{"compound": "alpha-Sr2VO4", "space_group": "I4/mmm", "system": "+3% biaxial strain in the (001) plane, other dimensions held", "method": "LDA", "average DOS within approximately ±0.2 eV of the Fermi level [states/eV per atom]": 0.434, "spin polarization around the Fermi energy [%]": 80.37, "maximum site-projected spin moment [Bohr magnetons]": 0.638}
{"compound": "V₃Co₄Zn", "space_group": "R3̄m, no. 166", "method": "PBEsol", "average DOS within approximately ±0.2 eV of the Fermi level [states/eV per atom]": 0.848, "spin polarization around the Fermi energy [%]": 65.00, "G_H [GPa]": 85.29, "Hill Young's modulus E_H [GPa]": 226.8, "C11 [GPa]": 353.4, "C12 [GPa]": 163.8}
{"compound": "Ba₄TeSI₂", "space_group": "P2/m, no. 10", "method": "PBEsol", "average DOS within approximately ±0.2 eV of the Fermi level [states/eV per atom]": 0.463, "G_H [GPa]": 15.66, "Hill Young's modulus E_H [GPa]": 40.29, "Poisson's ratio ν_H in the Hill approximation": 0.286, "aggregate compressional wave velocity V_P [km/s]": 3.167, "transverse sound velocity v_t of the polycrystalline aggregate [km/s]": 1.733}
{"compound": "PdSn₂", "space_group": "Fm3̄m, no. 225", "method": "M06-SX", "average DOS within approximately ±0.2 eV of the Fermi level [states/eV per atom]": 0.289, "average electron speed at the Fermi level [10⁵ m/s]": 12.77}
{"compound": "LaZnSn₂Si", "space_group": "I4mm, no. 107", "system": "on the lattice of LaZnAl2Si", "method": "r2SCAN", "average DOS within approximately ±0.2 eV of the Fermi level [states/eV per atom]": 0.404, "direction-averaged Drude plasma frequency [eV]": 5.033, "ω_p (basal plane) [eV]": 5.308, "intraband plasma frequency ω_p (E ∥ c) [eV]": 4.431, "ρ_0λ averaged over transport directions [10⁻¹⁶ Ω m²]": 14.51, "in-plane ρλ product [10⁻¹⁶ Ω m²]": 13.03}
{"compound": "LaRhAs", "space_group": "I4₁md, no. 109", "system": "-1.5% biaxial strain in the (001) plane", "method": "PBEsol", "average DOS within approximately ±0.2 eV of the Fermi level [states/eV per atom]": 0.536, "total energy per atom referenced to zero strain [meV per atom]": 3.165, "mean in-plane stress (negative in compression) [GPa]": -1.606}
{"compound": "Mg₃Au₄Sn", "space_group": "Im3̄m, no. 229", "method": "PBEsol", "average DOS within approximately ±0.2 eV of the Fermi level [states/eV per atom]": 0.301}
{"compound": "V4C2AsSe", "space_group": "P-6m2", "method": "PBEsol+SOC", "average DOS within approximately ±0.2 eV of the Fermi level [states/eV per atom]": 0.701}
{"compound": "PtAg₃", "space_group": "Pm3̄m, no. 221", "method": "MS-PBEl", "average DOS within approximately ±0.2 eV of the Fermi level [states/eV per atom]": 0.349, "average electron speed at the Fermi level [10⁵ m/s]": 8.258}
{"compound": "SrY2P", "space_group": "R-3m", "method": "HISS+SOC", "average DOS within approximately ±0.2 eV of the Fermi level [states/eV per atom]": 0.829, "average electron speed at the Fermi level [10⁵ m/s]": 2.924}
{"compound": "NbZr₂", "space_group": "P6/mmm, no. 191", "system": "on the lattice of HfZr2", "method": "HSE06", "average DOS within approximately ±0.2 eV of the Fermi level [states/eV per atom]": 0.972, "average electron speed at the Fermi level [10⁵ m/s]": 3.977}
{"compound": "TiCu₂Pt₂", "space_group": "I4/mmm, no. 139", "method": "SCAN+rVV10", "average DOS within approximately ±0.2 eV of the Fermi level [states/eV per atom]": 0.521}
{"compound": "Sr3InO", "space_group": "Pm-3m", "system": "+2% biaxial strain in the (001) plane, other dimensions held", "method": "HSE06", "average DOS within approximately ±0.2 eV of the Fermi level [states/eV per atom]": 0.672, "total energy per atom referenced to zero strain [meV per atom]": 5.581, "mean in-plane stress (negative in compression) [GPa]": 1.526}
{"compound": "Au₇Cu", "space_group": "Fmmm, no. 69", "method": "PBEsol", "average DOS within approximately ±0.2 eV of the Fermi level [states/eV per atom]": 0.278, "G_H [GPa]": 23.81, "Hill Young's modulus E_H [GPa]": 68.30, "Poisson's ratio ν_H in the Hill approximation": 0.434, "aggregate compressional wave velocity V_P [km/s]": 3.348, "transverse sound velocity v_t of the polycrystalline aggregate [km/s]": 1.142}
{"compound": "LaNiC₂ (lanthanum nickel dicarbide)", "space_group": "Amm2, no. 38", "method": "revTPSS", "average DOS within approximately ±0.2 eV of the Fermi level [states/eV per atom]": 0.513, "average electron speed at the Fermi level [10⁵ m/s]": 2.960}
{"compound": "In₂NAs", "space_group": "P4̄m2, no. 115", "system": "-2.4% biaxial strain in the (001) plane, other dimensions held", "method": "LDA", "average DOS within approximately ±0.2 eV of the Fermi level [states/eV per atom]": 0.206, "average electron speed at the Fermi level [10⁵ m/s]": 3.138, "total energy per atom referenced to zero strain [meV per atom]": 15.45, "mean in-plane stress (negative in compression) [GPa]": -5.200}
{"compound": "CuO (copper(II) oxide)", "space_group": "P4₂/mmc, no. 131", "system": "+1.2% uniaxial strain along [001]", "method": "r2SCAN", "average DOS within approximately ±0.2 eV of the Fermi level [states/eV per atom]": 0.549, "average electron speed at the Fermi level [10⁵ m/s]": 3.020, "direction-averaged Drude plasma frequency [eV]": 3.652, "ω_p (basal plane) [eV]": 3.028, "intraband plasma frequency ω_p (E ∥ c) [eV]": 4.657, "ρ_0λ averaged over transport directions [10⁻¹⁶ Ω m²]": 12.07}
{"compound": "TaZr₄Zn₃", "space_group": "P4/mmm, no. 123", "method": "LDA", "average DOS within approximately ±0.2 eV of the Fermi level [states/eV per atom]": 0.745}
{"compound": "Fe3PbSn2", "space_group": "P6/mmm", "method": "r2SCAN", "remark": "not the ground state", "average DOS within approximately ±0.2 eV of the Fermi level [states/eV per atom]": 0.506, "spin polarization around the Fermi energy [%]": -18.30, "maximum site-projected spin moment [Bohr magnetons]": 2.653}
{"compound": "CoPtSi₄", "space_group": "P4/mmm, no. 123", "system": "at 6 GPa", "method": "LDA", "average DOS within approximately ±0.2 eV of the Fermi level [states/eV per atom]": 0.201}
{"compound": "YbHgSn", "space_group": "P6₃mc, no. 186", "method": "HSE03", "remark": "doubtful", "average DOS within approximately ±0.2 eV of the Fermi level [states/eV per atom]": 0.127}
{"compound": "Cu₂Si", "space_group": "Cmcm, no. 63", "method": "r2SCAN+rVV10", "average DOS within approximately ±0.2 eV of the Fermi level [states/eV per atom]": 0.187, "direction-averaged Drude plasma frequency [eV]": 5.525, "ρ_0λ averaged over transport directions [10⁻¹⁶ Ω m²]": 15.23, "relative energy E_rel (reference: P6̄2m structure) [meV per atom]": -9.24}
{"compound": "In2AgSn2", "space_group": "P-3m1", "method": "PBEsol", "average DOS within approximately ±0.2 eV of the Fermi level [states/eV per atom]": 0.385, "direction-averaged Drude plasma frequency [eV]": 6.684, "ω_p (basal plane) [eV]": 6.220, "intraband plasma frequency ω_p (E ∥ c) [eV]": 7.527, "ρ_0λ averaged over transport directions [10⁻¹⁶ Ω m²]": 12.60, "in-plane ρλ product [10⁻¹⁶ Ω m²]": 15.04}
{"compound": "NbS₂ (niobium disulphide)", "space_group": "R3̄m, no. 166", "system": "-1.5% biaxial strain in the (0001) plane, other dimensions held", "method": "rVV10", "average DOS within approximately ±0.2 eV of the Fermi level [states/eV per atom]": 0.601, "average electron speed at the Fermi level [10⁵ m/s]": 4.318, "total energy per atom referenced to zero strain [meV per atom]": 4.946, "mean in-plane stress (negative in compression) [GPa]": -2.737}
{"compound": "Sn₂C", "space_group": "I4̄m2, no. 119", "method": "HISS", "average DOS within approximately ±0.2 eV of the Fermi level [states/eV per atom]": 0.250}
{"compound": "LaPtAs", "space_group": "I4₁md, no. 109", "system": "+3% biaxial strain in the (110) plane", "method": "PBEsol", "average DOS within approximately ±0.2 eV of the Fermi level [states/eV per atom]": 0.495, "total energy per atom referenced to zero strain [meV per atom]": 21.94, "mean in-plane stress (negative in compression) [GPa]": 4.966}
{"compound": "HfAl₇", "space_group": "Fm3̄m, no. 225", "method": "OFR2", "average DOS within approximately ±0.2 eV of the Fermi level [states/eV per atom]": 0.534}
{"compound": "hexagonal C40 titanium disilicide", "method": "HSE06", "average DOS within approximately ±0.2 eV of the Fermi level [states/eV per atom]": 0.306}
{"compound": "CaZn2SnSi", "space_group": "I-4m2", "method": "GAM", "average DOS within approximately ±0.2 eV of the Fermi level [states/eV per atom]": 0.166}
{"compound": "PtGe2", "space_group": "Pnnm", "system": "on the lattice of PtSi2", "method": "r2SCAN+D3(BJ)+SOC", "average DOS within approximately ±0.2 eV of the Fermi level [states/eV per atom]": 0.288}
{"compound": "Pd₅Al₃", "space_group": "Cmmm, no. 65", "method": "PBEsol", "average DOS within approximately ±0.2 eV of the Fermi level [states/eV per atom]": 0.380, "G_H [GPa]": 54.06, "Hill Young's modulus E_H [GPa]": 147.2, "Poisson's ratio ν_H in the Hill approximation": 0.362, "aggregate compressional wave velocity V_P [km/s]": 5.265, "transverse sound velocity v_t of the polycrystalline aggregate [km/s]": 2.449}
{"compound": "Ti₃MoRu₂", "space_group": "P4/mmm, no. 123", "method": "LDA", "average DOS within approximately ±0.2 eV of the Fermi level [states/eV per atom]": 0.704}